We ran r2SCAN on MoTiC2 in R-3m and found that its mean net atomic charge of Ti from Bader analysis is 1.79 e, its mean net atomic charge of Mo from Bader analysis is 1.52 e and its mean net atomic charge of C from Bader analysis is -1.65 e. We ran r²SCAN+rVV10 on Ba4BiSbAt2 in P2/m and found that its electron occupation of the 5p subshell per barium atom is 6.0, its occupied Ba 5p band center relative to the valence band maximum is -13.41 eV, its electron occupation of the 6s subshell per bismuth atom is 1.8, its occupied Bi 6s band center relative to the valence band maximum is -8.96 eV, its electron occupation of the 6p subshell per bismuth atom is 5.0 and its occupied Bi 6p band center relative to the valence band maximum is -0.43 eV. When LaPS4 in I41/acd is calculated with r²SCAN+rVV10, the EFG tensor eigenvalue V_zz for P is -0.20 ×10²¹ V/m² and the electric field gradient asymmetry η at the phosphorus nucleus is 0.67. We ran r2SCAN on Ca3Rb4H10 in I4/mmm and found that its splitting of the top two valence bands is 0.01 eV. When Y2Pd3Ag4 in C2/m is calculated with r2SCAN, the reflectance (λ = 450 nm) is 45 %, the reflectance (λ = 550 nm) is 44 %, the reflectance (λ = 633 nm) is 42 % and the reflectance (λ = 650 nm) is 42 %. When GaCoSm3S7 in P63 is calculated with r2SCAN, the largest sphere-integrated spin magnetic moment (4f moments omitted) is 2.44 Bohr magnetons and the stabilization energy of the best altermagnetic state over the best competing magnetic state is -3.5 meV per magnetic atom. When Cu4Hf2YSi4 in Immm is calculated with r2SCAN, the real part of the dielectric constant at a wavelength of 633 nm is 8.0 and the imaginary part of the dielectric function at 633 nm is 25. When Pd7La3P4 in C2/m is calculated with r2SCAN, the real part of the dielectric constant at a wavelength of 633 nm is 7.0 and the imaginary part of the dielectric function at 633 nm is 18. We ran r²SCAN+rVV10 on Mn3Cs2Te4 in Ibam and found that its rigidity modulus is 13.2 GPa, its modulus of elasticity is 33.0 GPa, its negative ratio of transverse to axial strain is 0.25, its density ρ is 5.00 g cm⁻³, its bulk modulus of elasticity is 22.0 GPa and its universal anisotropic index is 0.19. When Y3Pd2CuAl3 in P-62m is calculated with r2SCAN, the ε_2^inter(3 eV) is 12 and the ε_2^inter(5 eV) is 7.4. When AuLi2Rb3F9 in P-3m1 is calculated with r2SCAN, the energy above the convex hull is 30 meV/atom, the E_coh is 3.56 eV per atom, the density ρ is 4.66 g cm⁻³ and the DFT+SOC formation energy is -2.452 eV per atom. We ran r2SCAN on berryite (Cu3Bi7Pb3Ag2S16) and found that its occupied Bi 6s band center relative to the valence band maximum is -10.99 eV, its electron occupation of the 6p subshell per bismuth atom is 2.2, its electron occupation of the 3d subshell per copper atom is 9.7, its occupied Cu 3d band center relative to the valence band maximum is -2.14 eV, its electron occupation of the 3p subshell per sulfur atom is 4.7 and its occupied S 3p band center relative to the valence band maximum is -3.45 eV. When Ni15Mn4Ge in P4/mmm is calculated with r2SCAN, the magnetization is 1.21 T and the P(E_F) is -31 %. When ScBaNaF6 in P-31c is calculated with r²SCAN shifted to the HSE06 gap, the lowest photon energy with direct absorption coefficient α_dir ≥ 1 μm⁻¹ is 9.30 eV, the theoretical onset energy in excess of the band gap E_g is 0.13 eV, the lowest photon energy with direct absorption coefficient α_dir ≥ 10 μm⁻¹ is 9.40 eV, the α at 589 nm (direct transitions only) is 0.00 per μm and the theoretical maximum power conversion efficiency of a 0.5 μm thick solar cell from direct absorption is 0.0 %. We ran r2SCAN on RuCsH2F8 in C2/m and found that its E_f is -2.1 eV per atom. When AgGeSbO5 in C2/c is calculated with r2SCAN, the EFG tensor eigenvalue V_zz for Sb is -7.52 ×10²¹ V/m², the electric field gradient asymmetry η at the antimony nucleus is 0.98, the Sb quadrupolar coupling constant C_Q (absolute value) is 98.7 MHz and the highest NQR transition frequency for Sb is 26.2 MHz. When IrB3 in P63/mmc is calculated with r2SCAN, the cell volume per atom is 9 Å³ per atom. When Ga9Rh2Ba3 in Immm is calculated with r2SCAN, the unscreened plasma energy of the conduction electrons is 2.96 eV, the lowest bare plasma energy over all polarisations is 2.14 eV, the first (lowest) plasmon energy is 11.86 eV, the Q_LSP (−ε′/ε″) at 633 nm is 0.10, the fraction of incident sunlight absorbed by an opaque specimen is 44 % and the fraction of daylight transmitted by a 10-nm-thick film is 26 %. When ordered MnCoNiIn0.5Al0.5 in P-4m2 is calculated with r2SCAN, the Ni quadrupolar coupling constant C_Q (absolute value) is 0.943 MHz, the highest NQR transition frequency for Ni is 0.540 MHz, the EFG tensor eigenvalue V_zz for In is -0.26 ×10²¹ V/m², the electric field gradient asymmetry η at the indium nucleus is 0.00, the In quadrupolar coupling constant C_Q (absolute value) is 4.84 MHz and the highest NQR transition frequency for In is 0.806 MHz. When In3AlF6 in Immm is calculated with r2SCAN, the conduction-band effective mass is 0.58 m₀. When Ag4Te2S in C2/m is calculated with r2SCAN, the reflectance (λ = 450 nm) is 36 %, the reflectance (λ = 550 nm) is 39 %, the reflectance (λ = 633 nm) is 39 % and the reflectance (λ = 650 nm) is 38 %. When Rh5V4As5 in I-4 is calculated with HSE06, the theoretical smallest direct band-gap energy E_g,dir is 1.56 eV and the theoretical band gap including spin-orbit coupling is 1.34 eV. When LaNiSi in I41md is calculated with r2SCAN, the mean net atomic charge of La from Bader analysis is 1.50 e, the mean net atomic charge of Ni from Bader analysis is -0.72 e and the mean net atomic charge of Si from Bader analysis is -0.77 e. When Co3Te2Se2 in C2/m is calculated with HSE06, the theoretical energy band gap is 0.0 eV. When GaNb3Si in Cmmm is calculated with r2SCAN, the ħω_p is 2.98 eV, the square root of the mean-square Fermi velocity is 3.96 ×10⁵ m/s, the ρ·λ is 23.5 ×10⁻¹⁶ Ω m², the minimum plasma frequency is 2.81 eV, the ω_p,max is 3.08 eV and the resistivity–mean free path product along the best axis is 22.8 ×10⁻¹⁶ Ω m². When ZnCu8Sc3 in R3m is calculated with r2SCAN (remark: metallic, and in good metals electrons carry most of the heat), the Pugh's ratio B/G is 2.47, the longitudinal sound velocity v_L is 5.19 km s⁻¹, the transverse sound velocity is 2.66 km s⁻¹, the mean sound speed is 2.98 km s⁻¹, the Debye temperature is 367 K and the minimum lattice thermal conductivity κ_min is 1.0 W/mK. We ran r²SCAN+U on Sr6Ni2RuO12 in C2/m and found that its net spin moment is 0.2 μ_B/atom. When Au3NiAs8 in R-3 is calculated with r2SCAN, the DOS at the Fermi level (SOC included) is 0.42 per eV per atom. When Fr2MgFe(CN)6 in Fm-3m is calculated with r2SCAN, the EFG tensor eigenvalue V_zz for Fr is 0.00 ×10²¹ V/m², the EFG tensor eigenvalue V_zz for Mg is 0.00 ×10²¹ V/m², the EFG tensor eigenvalue V_zz for Fe is 0.00 ×10²¹ V/m², the EFG tensor eigenvalue V_zz for C is -6.28 ×10²¹ V/m², the electric field gradient asymmetry η at the carbon nucleus is 0.00 and the EFG tensor eigenvalue V_zz for N is -6.07 ×10²¹ V/m². We ran r²SCAN+U on CoSrF4 in I4/mcm and found that its density ρ is 4.33 g cm⁻³. When Sr7Ca in Fm-3m is calculated with r2SCAN, the rigidity modulus is 6.2 GPa, the modulus of elasticity is 16.0 GPa, the negative ratio of transverse to axial strain is 0.28, the density ρ is 2.45 g cm⁻³, the bulk modulus of elasticity is 12.2 GPa and the universal anisotropic index is 7.9. When TiSeS in R3m is calculated with HSE06, the theoretical energy band gap is 0.1 eV.